| Formula | Space group | Functional | Result |
|---|---|---|---|
| tetragonal VO(PO4) | No. 85 | HSE06 | calculated least direct gap 3.38 eV; calculated band gap with spin-orbit coupling 3.10 eV |
| K2IrCl6 | Fm-3m | HSE06 | calculated least direct gap 1.38 eV |